Calculations on SiH4 adsorbed on CH3-terminated Si(111), with one CH3 on each top Si atom (non-dissociative adsorption, θ = 0.87 nm⁻²) with CCSD(T)-corrected RPA+rSE//r2SCAN+rVV10 (remark: not checked against measurements) yield an adsorption energy (negative if bound) of -0.13 eV.

With r2SCAN + Boltzmann transport with a constant mean free path, we obtain for C15 MgCu2 (r2SCAN-relaxed structure) (remark: this method missed its lab check) an apparent carrier density from the size of the mean Hall coefficient at 295 K of 3.26 ×10²² cm⁻³ and a Hall mobility at 295 K per nm of mean free path of 2.39 cm²/(V s).

With optB88-vdW//rev-vdW-DF2, we obtain for the elementary step cyclo[C(CCH2)CCHCHCH]* → cyclo[C(CCH)CCHCHCH]* + H* on the Ni/Si-terminated NiSi(111) surface (remark: not checked against measurements) a reaction energy (each species adsorbed separately) of -0.38 eV.

With HSE06 on r2SCAN geometries, we obtain for an O atom (bonded to 3 Ga; 2.55 Å from the defect) at an O vacancy holding one H (charge -1; as H on metal; the missing O was bonded to 3 Ga; nearest metals Ga at 1.8 Å, Ga at 1.9 Å, Ga at 2.4 Å, Ga at 3.3 Å and Ga at 3.6 Å) in amorphous Ga2O3 (remark: such values missed their lab check; a learned potential made the glass; metals trap two of the electrons, and in HSE06 such forms are almost never as stable as charge +1) a quadrupole coupling C_Q of ¹⁷O of 4.56 MHz.

With PBEsol, we obtain for wurtzite Al0.75Sc0.25N doped with 16.7% Ga on the cation sites ((0001) film, -2% biaxial strain, one Al28Sc12Ga8N48 SQS, single-domain) (remark: the same calculation in r2SCAN+rVV10 missed its lab check) a piezoelectric constant d33,f of a clamped film (along its normal) of 5.14 pm/V.

With optB88-vdW//rev-vdW-DF2, we obtain for the decomposition of the PO adsorbate to O and P adatoms on ruthenium (0001) (remark: the same calculation in rev-vdW-DF2 missed its lab check) an activation barrier from the adsorbed reactant of 0.77 eV.

With PBE0-D3(BJ), we obtain for the gas-phase reaction ZnCl(NEtMe) → ZnCl(NHMe) + C2H4 (remark: not checked against measurements) a reaction enthalpy at 298 K of 97.2 kJ/mol and a reaction entropy at 298 K and 1 bar of 166 J/(mol K).

Calculations on an In dangling bond (backed by two P and one O) near the interface of Al2O3 on In-terminated InP(001) (0.5 Å into the InP from interface 1, the upper cation-terminated (001) face of InP against Al2O3, total charge 0, reaction: In• + H2 → In-H + H) with r2SCAN (remark: one path at one site in one model; the released atom ends up bonded, not free; not checked against measurements) yield a forward barrier of 1.17 eV.

With r2SCAN+rVV10, we obtain for Mg,O-codoped wurtzite AlN with 4.17% of the cation sites occupied by Mg and 4.17% of the anion sites by O (zero stress, one Al46Mg2N46O2 special quasirandom structure (SQS)) a mean Bader charge of Al of 2.50 e, a mean Bader charge of Mg of 1.70 e, a mean Bader charge of N of -2.50 e and a mean Bader charge of O of -1.78 e.

With r2SCAN, we obtain for an O atom (bonded to 2 In and 2 Zn; 2.75 Å from the defect) at interstitial H (charge -1; as a hydroxyl; nearest metals Zn at 2.5 Å, In at 2.6 Å, Ga at 2.6 Å, Zn at 2.6 Å and Zn at 2.7 Å) in amorphous In-Ga-Zn oxide (In:Ga:Zn = 2:1:2) (remark: not checked against measurements; a learned potential made the glass; it may ionize in a larger cell; metals trap two of the electrons, and in HSE06 such forms are almost never as stable as charge +1; without the cell's charged background, about 0.2 eV higher per unit of positive charge; with the core hole its sign may differ) an initial-state O 1s binding-energy shift (relative to its element's mean in the defect-free film) of 0.09 eV and an initial-state O 1s binding-energy shift (relative to the same atom without the defect) of -0.10 eV.

Calculations on the gas-phase reaction Co(MeCp)2 + H2 → Co(MeCp)H + MeCpH with transition-state theory on CCSD(T)//PBE0-D3(BJ) (remark: not checked against measurements; the saddle lies below the separated products; a ground state's spin is unsure; a large T1 diagnostic; the products need a change of spin; oxidative addition wasn't searched) yield a log10 of the rate per molecule in s⁻¹ under 100 Pa of the co-reactant (200 °C) of -13.7, a log10 of the rate per molecule in s⁻¹ under 100 Pa of the co-reactant (300 °C) of -10.6 and a log10 of the rate per molecule in s⁻¹ under 100 Pa of the co-reactant (400 °C) of -8.4.

With rev-vdW-DF2, we obtain for the overall reaction TaCl5(g) + (9/2) Si2H6(g) = TaSi2(s) + (5/2) SiCl2(g) + (9/2) H2(g) + (9/2) SiH4(g) (remark: this method missed its lab check, putting depositions too far uphill) an electronic reaction energy of 1.18 eV, a reaction free energy with each gas at 1 bar (200 °C) of -2.41 eV, a reaction free energy with each gas at 1 bar (300 °C) of -3.08 eV and a reaction free energy with each gas at 1 bar (400 °C) of -3.74 eV.

Calculations on the pre-reaction complex of the gas-phase silylation RhCl(PF3)2 + SiH2Cl2 → Rh(SiHCl2)(PF3)2 + HCl (multiplicity = 1) with ωB97X-D3(BJ) yield a Rh-Cl distance (bond that the reaction breaks) of 2.31 Å, a Rh-Cl Mayer bond order (bond that the reaction breaks) of 0.81, a H-Si distance (bond that the reaction breaks) of 1.82 Å, a H-Si Mayer bond order (bond that the reaction breaks) of 0.35, a Rh-Si distance (bond that the reaction forms) of 2.31 Å and a Rh-Si Mayer bond order (bond that the reaction forms) of 0.83.

With HSE06-D3//r2SCAN+rVV10, we obtain for butanal adsorbed on amorphous SiO2 with 4.1 OH per nm² (coverage 0.69 per nm², reacted: its O on 1 Si, 1 of its C on 1 O, inserted into a surface bond, and in the surface 1 Si-O bond opened) (remark: the same calculation in r2SCAN+rVV10 missed its lab check; one small patch, and a learned potential made the glass; the surface is metastable, as it has a lower form; other products may be lower) a reactive adsorption energy from the gas (negative if exothermic) of -1.59 eV.

Calculations on SiBrI3_ads → SiBrI2_ads + I_ads on silicon-terminated Mo3Si(110) with r2SCAN+rVV10//rev-vdW-DF2 (remark: the same calculation in rev-vdW-DF2 missed its lab check; the barrier may be too low, as DFT didn't follow the whole path; it probably has a faster way to split) yield an activation barrier from the adsorbed reactant of 0.19 eV and an energy of the transition state relative to the gas-phase reactant of -2.20 eV.

Calculations on N on O's site in amorphous In-Ga-Zn oxide (In:Ga:Zn = 1:4:1) (mean over sites) with HISS (remark: a learned potential made the glass; not checked against measurements, and a related check on crystals missed; a single hole may be bound too weakly) yield an effective correlation energy U of 0.18 eV.

Calculations on the aluminum–calcium neutral-atom pair in isolation (lowest-energy electronic solution found, classical scattering integral over the repulsive part of the pair potential, energy as ECM) with scalar-relativistic CCSD(T) (remark: not checked against measurements; less sure, as one determinant describes the pair poorly) yield a momentum-transfer cross section (at 3000 eV) of 0.325 Å².

Calculations on the reaction Mo(CH2CHCH2)Cp(CO)* → Mo(CH2CHCH2)(CO)* + (Cp)* on Mo(111) with harmonic transition-state theory on optB88-vdW//rev-vdW-DF2 (remark: the same calculation in rev-vdW-DF2 missed its lab check on barriers; DFT didn't follow the whole path) yield a log10 of the forward rate constant in s⁻¹ (200 °C) of 9.7, a log10 of the forward rate constant in s⁻¹ (300 °C) of 10.4, a log10 of the forward rate constant in s⁻¹ (400 °C) of 10.9 and a log10 of the backward rate constant in s⁻¹ (300 °C, per site at unit coverages) of 5.2.

With PBEsol on HSE06 geometries, we obtain for an O vacancy (charge 0; 5.5 Å into the amorphous SiO2 from the interface; nearest its centre are Si at 1.3 Å, Si at 1.4 Å and O at 2.4 Å) in a stack of SiO2/Si(110) interface (remark: atoms' shifts narrowly missed their lab check; one small model of the interface) an initial-state O 1s binding-energy shift caused by the defect (one atom 4.0 Å from the defect's centre) of 0.01 eV.

Calculations on the aqueous equilibrium [Ga(OH)2(H2O)4]⁺ ⇌ [Ga(OH)3(H2O)2] + H2O + H⁺ with ωB97M-V/SMD//B3LYP-D4 with no outer waters and a literature proton hydration energy (remark: this method missed its lab check; the method's mean absolute error on like measurements is 4.1 log units) yield a pKa at 25 °C of -0.5 and a standard Gibbs energy of reaction at 25 °C of -2.6 kJ/mol.

Calculations on Cr at the As position in arsenic triselenide (C2/m) (Wyckoff 4i, first shell of 6 Se, mean neighbour distance 2.68 Å, at the chemical-potential limit most favourable to the defect (Cr: -1.87 eV, As: 0 eV, zero = pure element)) with r2SCAN+rVV10 with HSE06 band edges (remark: not checked against measurements) yield a formation energy with Fermi level at valence band top (charge 0) of -0.10 eV and a formation energy with Fermi level in mid gap of -0.10 eV.

Calculations on the reaction Si-H* + aniline → Si-NHPh* + H2 on Si0.5Ge0.5(100)-(2×1), with one H on each dimer atom (1.22 nm² cell, gas at 10 Pa) with transition-state theory on rev-vdW-DF2//r2SCAN+rVV10 (remark: this method missed its lab check on sticking probabilities; one random arrangement of the alloy) yield a Arrhenius activation energy of the reaction from the adsorbed state (250 °C) of 1.43 eV, a log10 of the rate constant of the reaction from the adsorbed state in s⁻¹ (250 °C) of -2.2, a log10 of the reverse rate constant in s⁻¹ (250 °C) of -5.7 and a log10 of the reaction probability per collision (250 °C) of -15.7.

With LDA, we obtain for rutile TiO2 with 1 Hf for Ti in 8 formula units ((110) film clamped to the lattice of SnO2, space group Cm) (remark: not checked against measurements; functionals give different space groups; for one orientation of the dopants) a strain energy relative to the stress-free cell of 236.4 meV per formula unit, a mean in-plane stress (positive if tensile) of 15.9 GPa, a strain imposed on the film's plane through the basal lattice constant (positive if tensile) of 3.01 % and a strain imposed on the film's plane through lattice constant c (positive if tensile) of 8.00 %.

Calculations on an O atom (bonded to 4 Zn; to 3 Zn without the defect; 2.50 Å from the defect) at interstitial H (charge -1; as H on metal; nearest metals Zn at 1.7 Å, In at 1.9 Å, Zn at 2.5 Å, In at 2.9 Å and Zn at 3.2 Å) in non-crystalline In–Ga–Zn oxide with [In]:[Ga]:[Zn] = 1:1:4 with LAK on r2SCAN geometries (remark: such values missed their lab check; a learned potential made the glass; usually not the lowest form at this charge) yield a quadrupole coupling C_Q of ¹⁷O of 3.55 MHz.

Calculations on a metal-ferroelectric-metal stack of (001)-oriented P4mm PbTiO3 and Pt(001) electrodes at zero bias (16 cation planes thick, ending in TiO2 below and PbO above, fcc Pt strained to fit the film, abrupt single-domain model, polarized away from the top interface) with PBEsol on r2SCAN+rVV10 geometries (remark: not checked against measurements; a band edge is near the Fermi level in r2SCAN+rVV10, so carriers may spill into the film) yield an out-of-plane electric field in the film (negative if it opposes the polarization) of -3.4 MV/cm.

Calculations on Hf4Al3 (P6/mmm) (r2SCAN-relaxed structure) with r2SCAN + Boltzmann transport with a constant mean free path (remark: this method missed its lab check; the mean Hall coefficient's sign depends on the scattering that is assumed; the bands' parts of the mean Hall coefficient nearly cancel, so unequal scattering could change even its sign; so anisotropic that a polycrystal's value can lie far from the mean) yield an ordinary weak-field Hall coefficient at 295 K (negative if electron-like) (field along a) of 3.59 ×10⁻¹⁰ m³/C, an ordinary weak-field Hall coefficient at 295 K (negative if electron-like) (field along c) of -6.36 ×10⁻¹⁰ m³/C and an ordinary weak-field Hall coefficient at 295 K (negative if electron-like) (averaged over directions) of 0.274 ×10⁻¹⁰ m³/C.

Calculations on wurtzite-type AlN with zinc substituted on 16.7% and hafnium on 16.7% of the cation sites ((0001) film, in-plane biaxial strain +3%, a single quasi-random Al32Zn8Hf8N48 configuration) with HSE06 on r2SCAN+rVV10 geometries (remark: this method missed its lab check) yield a calculated band gap (counting any defect levels) of 3.20 eV.

Calculations on gaseous SnClBr2 (name: dibromochlorotin) with ωB97M-V//ωB97X-D3(BJ) yield a change in the cation's energy on relaxing from the neutral's geometry of -0.92 eV and a change in the anion's energy on relaxing from the neutral's geometry of -0.73 eV.

With r2SCAN, we obtain for an O atom (bonded to 3 Zn; to 1 In and 3 Zn without the defect; 2.94 Å from the defect) at an O vacancy holding one H (charge +1; as H on metal; the missing O was bonded to 1 In and 2 Zn; nearest metals Zn at 1.9 Å, In at 2.0 Å, Zn at 2.0 Å, In at 3.2 Å and Zn at 3.3 Å) in non-crystalline In-Zn oxide of metal composition In:Zn = 1:2 (remark: such values missed their lab check; a learned potential made the glass) a quadrupole coupling C_Q of ¹⁷O of 3.47 MHz and a field-gradient asymmetry η of 0.17.

Calculations on an O atom (bonded to 3 Ga; 2.35 Å from the defect) at interstitial H (charge -1; as H on metal; nearest metals Ga at 1.7 Å, Zn at 1.8 Å, Ga at 2.2 Å, Ga at 2.6 Å and In at 3.5 Å) in non-crystalline In–Ga–Zn oxide with [In]:[Ga]:[Zn] = 1:3:6 with HSE06 on r2SCAN geometries (remark: such values missed their lab check; a learned potential made the glass; usually not the lowest form at this charge) yield a quadrupole coupling C_Q of ¹⁷O of 4.87 MHz.

Calculations on gaseous MoO(OEt) (name: ethoxooxomolybdenum) with binary-encounter-Bethe (BEB) theory on Hartree-Fock orbitals with an ωB97M-V threshold (remark: not checked against measurements; Hartree-Fock's electronic state may differ from DFT's) yield a total electron-impact ionization cross section at 8 eV of 0.0427 Å², a total electron-impact ionization cross section at 10 eV of 0.308 Å², a total electron-impact ionization cross section at 12 eV of 0.637 Å², a total electron-impact ionization cross section at 15 eV of 1.57 Å², a total electron-impact ionization cross section at 20 eV of 4.07 Å² and a total electron-impact ionization cross section at 30 eV of 7.88 Å².

Calculations on a Ga atom (bonded to 4 O at 1.82 to 1.97 Å) in amorphous In-Ga-Zn oxide (In:Ga:Zn = 2:2:1) (defect-free, quenched sample 4) with r2SCAN with semicore states (remark: such values missed their lab check; a learned potential made the glass) yield a quadrupole coupling C_Q of ⁷¹Ga of 33.6 MHz.